1. Ag2Bi2O3 (Pm): r2SCAN+rVV10 E_form -0.89 eV per atom
2. SnTeO4 (C2): r2SCAN+rVV10 crystal density 6.52 g/cc, E_compound − E_competing phases 102 meV/atom, cohesive energy 4.34 eV per atom
3. MnFeGe2 (P4/mmm): DFT (r2SCAN) crystal density 7.49 g/cc, E_compound − E_competing phases 227 meV/atom, cohesive energy 3.80 eV per atom, density of states at the Fermi level 0.34 per eV per atom
4. paratellurite (tellurium dioxide): AFQMC on cohesion (with the RPA's size correction) auxiliary-field QMC cohesive energy E_coh 3.66 eV per atom, correlation fraction of the cohesive energy (E_coh^corr/E_coh) 69 % [lab value: cohesive energy 241.8 kcal/mol]
5. K6MgSi8 (P212121): hybrid DFT (HSE06) computed electronic band gap 2.34 eV
6. AgSiTe2 (P21/c): r2SCAN+rVV10 net magnetization 0.00 μ_B/atom
7. Ga2SnVO4 (P2/c): r2SCAN+U+rVV10 E_form -1.86 eV per atom
8. Hf2TiO5 (Cmcm): r2SCAN+U E_form -3.51 eV per atom
9. WGe (P4/nmm): DFT (r2SCAN) crystal density 14.00 g/cc, cohesive energy 5.81 eV per atom, density of states at the Fermi level 0.155 per eV per atom
10. In2WN4 (I-42d): DFT (r2SCAN) E_form -0.18 eV per atom
11. Sr2RuO5 (P4/nmm): DFT (r2SCAN) crystal density 4.99 g/cc, E_compound − E_competing phases 123 meV/atom, cohesive energy 5.06 eV per atom, density of states at the Fermi level 0.17 per eV per atom
12. HfTa2W4 (P63/mmc): DFT (r2SCAN) net magnetization 0.00 μ_B/atom